Calculated properties

formula & system & method & remark & s-like net spin within the atom's PAW radius [electrons] & α minus β p-electron population in the atom's PAW sphere [electrons] & l = 2 spin population in the atom's PAW augmentation sphere [electrons] \\
\hline
a-InGaZnO$_{4}$ at a low density of 4.75 g/cm³ & Zn atom (neighbours O at 1.89, 1.95, 1.99 and 2.10 Å; nearest metal In at 2.98 Å; 3.66 Å from the defect) at an O vacancy holding two H (charge +1; as two H on metals; the missing O was bonded to 2 In and 1 Ga; nearest metals Ga at 1.7 Å, In at 2.0 Å, In at 2.4 Å, Ga at 3.3 Å and Zn at 3.9 Å) & LAK on r2SCAN geometries & a learned potential made the glass; the structure isn't a minimum in HSE06; this form is never the stable one in HSE06 & 0.000 & 0.002 & 0.005 \\